First-principles data

Task: estimate the r2SCAN with the RPA's correction result for a neutral Pd vacancy in TiAl3-type Pd3In (I4/mmm).
Answer: RPA-corrected palladium vacancy formation energy 1.26 eV

Task: estimate the r2SCAN with the RPA's correction result for a neutral missing Pd atom in Pd3Ca (Pm-3m).
Answer: RPA-corrected palladium vacancy formation energy 1.12 eV

Q: What does r2SCAN with the RPA's correction give for a neutral missing Pd atom in Heusler SnTiPd2 (Fm-3m)?
A: The RPA-corrected palladium vacancy formation energy is 1.29 eV.

Task: estimate the r2SCAN with the RPA's correction result for a neutral missing Pd atom in CuPd2Mg (I4/mmm).
Answer: RPA-corrected palladium vacancy formation energy 1.47 eV

Q: What does r2SCAN with the RPA's correction give for a neutral missing Pd atom in B2 CuPd?
A: The RPA-corrected palladium vacancy formation energy is 1.54 eV.

Q: What does r2SCAN with the RPA's correction give for a neutral missing Pd atom in CsCl-type AlPd?
A: The RPA-corrected palladium vacancy formation energy is 1.66 eV.